Simulation summary

## HfNiAl (space group P-62c)
r2SCAN results
atomic volume: 15.4 A^3/atom

## Li2CuGaAs2 (space group I-42d)
r2SCAN results
atomic volume: 16.6 A^3/atom